crystal; system; functional; remark; result
bare Ru(0001); "reaction CH3O3S* + H2O → MeSO3H + OH* at a full inhibitor layer of methanesulfonic acid (bound by MeSO3H → CH3SO3* + ½ H2; 5.7 per nm²), 1.57 nm² cell"; optB88-vdW//r²SCAN+rVV10; "r2SCAN+rVV10 missed its lab check on layers' densities and losses; the reference surface relaxed to a lower form"; "reaction energy with the products still adsorbed, referenced to the separated reactants 0.12 eV; E(separated products) − E(separated reactants) 1.34 eV; energy required to desorb the gaseous product 1.21 eV"
a-SiO₂ with a surface OH coverage of 4.1 per nm²; "reaction RuCpEt(CO)2 → Ru(C5H5)Et(CO)* + CO (RuCpEt(CO)2 = dicarbonyl(cyclopentadienyl)(ethyl)ruthenium) at a full inhibitor layer of bis(dimethylamino)dimethylsilane (bound by SiMe2(NMe2)2 + H* → SiC4H12N* + C2H7N; 2.1 per nm²), less one molecule per cell,, simulation cell cross-section 1.45 nm²"; r²SCAN+rVV10; "not checked against measurements; a product has no bond to the surface, and might desorb; one patch of a glass that a learned potential made; the reference layer relaxed to a lower form; the slab has a lower form"; "reaction energy with the products still adsorbed, referenced to the separated reactants 1.50 eV; E(separated products) − E(separated reactants) 1.98 eV"
pristine W(110); "reaction SiH3(NiPr2) → SiH2(NiPr2)* + H* (SiH3(NiPr2) = (diisopropylamino)silane) at a full inhibitor layer of aniline (bound by aniline → C6H6N* + ½ H2; 2.7 per nm²), simulation cell cross-section 1.48 nm²"; rev-vdW-DF2//r²SCAN+rVV10; not checked against measurements; reaction energy with the products still adsorbed, referenced to the separated reactants -1.45 eV
a-Al₂O₃ with 7.2 F/nm²; reaction Hf(NEtMe)4 → Hf(NEtMe)3* + NEtMe* (Hf(NEtMe)4 = tetrakis(ethylmethylamido)hafnium), simulation cell cross-section 2.22 nm²; HSE06-D3(BJ)//r²SCAN+rVV10; "not checked against measurements; one patch of a glass that a learned potential made; the slab has a lower form"; ΔEr for forming the adsorbed products from the non-interacting reactants, with the surface annealed -4.10 eV
bare c-TaN(100) (distorted); reaction HfCpCl3 → Hf(C5H5)Cl2* + Cl* (HfCpCl3 = trichloro(cyclopentadienyl)hafnium), simulation cell cross-section 1.54 nm²; RPBE//r²SCAN+rVV10; "not checked against measurements; a structure isn't fully relaxed; its electronic state is in doubt; the ideal slab's distortion is peculiar to this cell"; ΔEr for forming the adsorbed products from the non-interacting reactants, with the surface annealed -0.89 eV
Si0.5Ge0.5(100)-(2×1), with one H on each dimer atom; reaction Si-H* + GeCl4 → Si-Cl* + GeHCl3, 1.22 nm² cell; rev-vdW-DF2//r²SCAN+rVV10; "not checked against measurements; one random arrangement of the alloy"; "reaction energy with the products still adsorbed, referenced to the separated reactants -0.68 eV; E(separated products) − E(separated reactants) -0.43 eV; energy required to desorb the gaseous product 0.25 eV"
dimerized Ge(100)-(2×1) surface saturated with one H atom per dimer atom; reaction Ge-H* + MoF6 → Ge-F* + MoHF5, simulation cell cross-section 1.28 nm²; HSE06-D3(BJ)//r²SCAN+rVV10; not checked against measurements; "reaction energy with the products still adsorbed, referenced to the separated reactants -0.03 eV; E(separated products) − E(separated reactants) 0.74 eV; energy required to desorb the gaseous product 0.77 eV"
amorphous Ta2O5 with 4.7 OH per nm²; "reaction C2H5O* + H2 → EtOH + H* at a full inhibitor layer of ethanol (bound by EtOH + OH* → C2H5O* + H2O; 4.7 per nm²), 1.27 nm² cell"; r²SCAN+rVV10; "this method missed its lab check on layers' densities and losses; one patch of a glass that a learned potential made; the slab has a lower form"; "reaction energy with the products still adsorbed, referenced to the separated reactants 1.16 eV; E(separated products) − E(separated reactants) 1.94 eV; energy required to desorb the gaseous product 0.78 eV"
a-HfO₂ with a surface OH coverage of 6.7 per nm²; "reaction O-H* + HfCl4 → O-HfCl3* + HCl at a full inhibitor layer of 1,3-dimethylimidazol-2-ylidene (bound by IMe + H* → C5H9N2*; 0.8 per nm²), simulation cell cross-section 1.19 nm²"; optB88-vdW//r²SCAN+rVV10; "not checked against measurements; one patch of a glass that a learned potential made"; E(separated products) − E(separated reactants) -1.28 eV
hydroxylated monoclinic ZrO2(-111), with 4.5 bridging OH per nm², carrying the product of Ru(C6H6)(chd) → Ru(C6H6)* + chd; reaction Ru(C6H6)* + H2 → Ru(H2)* + C6H6 (with the co-reactant's H-H bond parted), 1.33 nm² cell; rev-vdW-DF2//r²SCAN+rVV10; not checked against measurements; E(separated products) − E(separated reactants) 1.48 eV
a-MoO₃ with 4.1 OH/nm² (Mo native oxide model); "reaction [C2H5O]* + MoO2Cl2 → Cl* + [C2H5O]MoO2Cl at a full inhibitor layer of ethanol (bound by EtOH + OH* → C2H5O* + H2O; 3.4 per nm²), simulation cell cross-section 1.46 nm²"; ωB97M-V//r²SCAN+rVV10; "not checked against measurements; one patch of a glass that a learned potential made"; "reaction energy with the products still adsorbed, referenced to the separated reactants -0.57 eV; E(separated products) − E(separated reactants) 0.23 eV"
bare Cu(110); "reaction Hf(NMe2)4 → Hf(NMe2)3* + NMe2* (Hf(NMe2)4 = tetrakis(dimethylamido)hafnium) at a full inhibitor layer of aniline (bound by aniline → C6H6N* + ½ H2; 3.7 per nm²), 1.08 nm² cell"; optB88-vdW//r²SCAN+rVV10; not checked against measurements; reaction energy with the products still adsorbed, referenced to the separated reactants 0.43 eV
bare Co(0001); reaction Hf(MeCp)2Me2 → Hf(MeCp)Me2* + MeCp* (Hf(MeCp)2Me2 = dimethylbis(methylcyclopentadienyl)hafnium), 1.47 nm² cell; optB88-vdW//r²SCAN+rVV10; not checked against measurements; reaction energy with the products still adsorbed, referenced to the separated reactants -2.07 eV
amorphous WO3 with 4.1 OH per nm² (a model of tungsten's native oxide), carrying the product of Mo(PhEt)2 → Mo(PhEt)* + PhEt; reaction Mo(PhEt)* + H2 → MoH(PhEt)* + H* (with that H on an atom that held the fragment), simulation cell cross-section 1.46 nm²; HSE06-D3(BJ)//r²SCAN+rVV10; "not checked against measurements; one patch of a glass that a learned potential made; the path runs on past a lower product; the precursor's own reaction is doubtful"; reaction energy with the products still adsorbed, referenced to the separated reactants 0.26 eV
AlN(0001), with NH2 on three in four of the top Al atoms and NH3 on the rest, carrying the product of N-H* + Mo(NMe2)4 → N-Mo(NMe2)3* + HNMe2; reaction Mo(NMe2)3* + H2 → MoH(NMe2)2* + HNMe2, simulation cell cross-section 1.00 nm²; rev-vdW-DF2//r²SCAN+rVV10; "not checked against measurements; its electronic state is in doubt; the gaseous product is hardly bound there; the polar slab has an unscreened field; the precursor's own reaction is doubtful; the reference surface relaxed to a lower form"; reaction energy with the products still adsorbed, referenced to the separated reactants 0.63 eV
bare TiN(100); "reaction MoO2Cl2 → MoO2Cl* + Cl* at a full inhibitor layer of iodoethane (bound by EtI → C2H5* + I*; 1.7 per nm²), less one molecule per cell,, 1.78 nm² cell"; rev-vdW-DF2//r²SCAN+rVV10; "not checked against measurements; its electronic state is in doubt"; reaction energy with the products still adsorbed, referenced to the separated reactants -2.89 eV
(110)-oriented Mo with a (2×1) superstructure of O in threefold hollows (one O per two surface Mo atoms); "reaction MoO2Cl2 → MoOCl2* + O* at a full inhibitor layer of aniline (bound by aniline → C6H6N* + ½ H2; 3.9 per nm²), simulation cell cross-section 1.82 nm²"; r²SCAN+rVV10; not checked against measurements; reaction energy with the products still adsorbed, referenced to the separated reactants -0.50 eV
clean TiSi₂(001) with the C54 structure; reaction Hf(MeCp)2Me2 → Hf(MeCp)2Me* + Me* (Hf(MeCp)2Me2 = dimethylbis(methylcyclopentadienyl)hafnium), simulation cell cross-section 1.57 nm²; r²SCAN+rVV10; "not checked against measurements; other bonds change too; the slab has a lower form"; reaction energy with the products still adsorbed, referenced to the separated reactants -1.97 eV
(110) face of silicon in which every outermost atom carries one hydrogen atom; reaction GeCl4 → GeCl3* + Cl* (opening one of the surface's Si-Si bonds), simulation cell cross-section 1.25 nm²; r²SCAN+rVV10; not checked against measurements; reaction energy with the products still adsorbed, referenced to the separated reactants 0.58 eV
ZnO(0001) (wurtzite, hydroxylated, bridging OH 5.6/nm²); reaction MoF6 → MoF5* + F*, simulation cell cross-section 1.08 nm²; r²SCAN+rVV10; "not checked against measurements; other bonds change too; the polar slab has an unscreened field"; reaction energy with the products still adsorbed, referenced to the separated reactants -3.52 eV
bare Pt(111); "reaction C5H7O2* + H2O → Hacac + OH* at a full inhibitor layer of acetylacetone (enol) (bound by Hacac → C5H7O2* + ½ H2; 2.4 per nm²), 1.67 nm² cell"; rev-vdW-DF2//r²SCAN+rVV10; "r2SCAN+rVV10 missed its lab check on layers' densities and losses; other bonds change too"; "reaction energy with the products still adsorbed, referenced to the separated reactants 0.31 eV; E(separated products) − E(separated reactants) 1.03 eV; energy required to desorb the gaseous product 0.72 eV"
NH₂/NH-terminated amorphous Si₃N₄ (4.3 NH₂/nm², 4.3 NH/nm²); "reaction Ru(tmm)(CO)3 → Ru(tmm)(CO)2* + CO (Ru(tmm)(CO)3 = tricarbonyl(trimethylenemethane)ruthenium) at a full inhibitor layer of phenol (bound by phenol → C6H5O* + H*; 1.7 per nm²), less one molecule per cell,, simulation cell cross-section 1.16 nm²"; optB88-vdW//r²SCAN+rVV10; "not checked against measurements; its edge-sharing tetrahedra may be unusually reactive; one patch of a glass that a learned potential made; the slab has a lower form"; "reaction energy with the products still adsorbed, referenced to the separated reactants -0.04 eV; E(separated products) − E(separated reactants) 0.26 eV"
4H-SiC(0001), with one H on each top Si atom; reaction Ru(dmbd)(CO)3 → Ru(dmbd)(CO)2* + CO (Ru(dmbd)(CO)3 = tricarbonyl(2,3-dimethylbutadiene)ruthenium), 0.98 nm² cell; optB88-vdW//r²SCAN+rVV10; "not checked against measurements; on the hexagonally stacked one of this polytype's two terraces"; "reaction energy with the products still adsorbed, referenced to the separated reactants 0.80 eV; E(separated products) − E(separated reactants) 0.99 eV; energy required to desorb the gaseous product 0.19 eV"
hexagonal La₂O₃(0001) surface with a hydroxyl density of 10.0 OH/nm²; reaction O-H* + Ru(EtCp)2 → O-Ru(EtCp)* + EtCpH (Ru(EtCp)2 = bis(ethylcyclopentadienyl)ruthenium), simulation cell cross-section 1.20 nm²; HSE06-D3(BJ)//r²SCAN+rVV10; "not checked against measurements; the slab has a lower form; the surface has many forms, and lower ones may exist"; "reaction energy with the products still adsorbed, referenced to the separated reactants 0.91 eV; E(separated products) − E(separated reactants) 1.68 eV; energy required to desorb the gaseous product 0.76 eV"
a-InGaZnO₄ with a surface OH coverage of 6.9 per nm²; reaction Hf(NEtMe)4 → Hf(NEtMe)3* + NEtMe* (Hf(NEtMe)4 = tetrakis(ethylmethylamido)hafnium), simulation cell cross-section 2.33 nm²; HSE06-D3(BJ)//r²SCAN+rVV10; "not checked against measurements; one patch of a glass that a learned potential made; the slab has a lower form"; reaction energy with the products still adsorbed, referenced to the separated reactants -1.76 eV
TiC (100), bare; reaction Hf(NEtMe)4 → Hf(NEtMe)3* + NEtMe* (Hf(NEtMe)4 = tetrakis(ethylmethylamido)hafnium), simulation cell cross-section 1.21 nm²; rev-vdW-DF2//r²SCAN+rVV10; not checked against measurements; reaction energy with the products still adsorbed, referenced to the separated reactants -1.85 eV